First-principles data

Task: estimate the r2SCAN+rVV10 result for Ti-site-substituted PbTiO3 in the perovskite structure (2 Zr per 8 f.u.) (one quasi-random cell, stress-free) (remark: not checked against measurements; functionals give different forms of the perovskite cell).
Answer: E_form from 0.75 perovskite-type PbTiO3 and 0.25 perovskite-type PbZrO3 27.8 meV per formula unit